First-principles data

cubic Pd2SbHg (Fm-3m)
functional: DFT-PBEsol
remark: doubtful: it includes the strain energy of another functional's geometry
heat of formation: -0.2 eV per atom

AgCoAl (I4mm), +3% biaxial strain in the (001) plane
functional: DFT-PBEsol
remark: without LO-TO splitting
highest phonon wavenumber at q = 0 (without LO–TO splitting): 305 cm^-1

chalcopyrite silver indium disulfide (I-42d), -3% biaxial strain in the (110) plane, other dimensions held
functional: DFT-PBEsol
remark: without LO-TO splitting
highest phonon wavenumber at q = 0 (without LO–TO splitting): 340 cm^-1

SnSSe (C2/m), -2% uniaxial strain along [010]
functional: GW (G0W0@PBEsol)
theoretical Eg (direct): 1.598 eV

CuPt-ordered GaAlAs2 (R3m), +2.4% uniaxial strain along [0001]
functional: GFN1-xTB (tight binding)
remark: without LO-TO splitting
highest phonon wavenumber at q = 0 (without LO–TO splitting): 317 cm^-1

CdZnO2 (R-3m)
functional: DFT (LDA)
remark: doubtful
density of electronic states g(E) within roughly 0.2 eV on either side of the Fermi level: 0.016 states/eV per atom

Mg2SiGeN4 (Pc), +0.75% biaxial strain in the (010) plane
functional: DFT-PBEsol
ΔE vs. the undeformed cell: 1.206 meV atom⁻¹
average in-plane normal stress (+ tensile, − compressive): 2.346 GPa

rhombohedral InScO3 (R32)
functional: DFT-PBEsol
me*: 0.34 mₑ

monoclinic PdPtGeSi (Pm)
functional: DFT-PBEsol
shortest Ge–X distance (X in the first shell): 2.483 angstrom
distance from Ge to its farthest first-shell neighbor: 2.932 angstrom

cubic RuGe (Pm-3m)
functional: DFT (r2SCAN)
heat of formation: -0.2 eV per atom

orthorhombic GeSi2O6 (C222), -0.8% biaxial strain in the (010) plane
functional: DFT-PBEsol
cell volume per atom: 15 Å³ per atom

rhombohedral Hg7ZnSe3Te5 (R3m)
functional: Stillinger-Weber (force field)
c44: 14.36 GPa
νH: 0.344
isotropic aggregate VP: 2.948 km/s
transverse acoustic velocity vT in polycrystalline form: 1.438 km/s
Debye temperature (elastic): 153.4 K